Computed values

[r2SCAN meta-GGA] NaAg2TiF7 (space group Cm, #8): mean electronic dielectric constant ε∞ = 2.966, static refractive index n(0) averaged over directions = 1.722
[GGA-PBEsol] L12 Ni3Sn, under uniaxial strain of +1.6% in the [001] direction, other dimensions fixed: lowest optical phonon frequency at Γ (imaginary shown as negative) = 137.7 cm^-1